Calculated properties

Q: What does r²SCAN give for As on Ga's site with added H near the interface of Al2O3 on cation-terminated In0.5Ga0.5As(001) (3.1 Å into In0.5Ga0.5As from interface 1 (cation-terminated top (001) face of In0.5Ga0.5As, in contact with Al2O3)) (remark: one site in one model; one charge is only metastable; the passivant doesn't stay bonded at the defect; its depth differs with its charge; the same calculation in HSE06 missed its lab check)?
A: The energy of the +1/0 transition level relative to the valence-band edge of In0.5Ga0.5As is 0.61 eV and the energy of the +1/-1 transition level relative to the valence-band edge of In0.5Ga0.5As is 0.56 eV.

Q: What does TASK give for an As vacancy near the interface of pseudomorphic In0.5Ga0.5As on InP(001) (9.6 Å into the In0.5Ga0.5As from interface 2, at a site bonded to 2 Ga + 2 In) (remark: one site in one model; not converged with the cell's size; the same calculation in HSE06 missed its lab check)?
A: The energy of the +1/-1 transition level relative to the valence-band edge of In0.5Ga0.5As is 0.68 eV.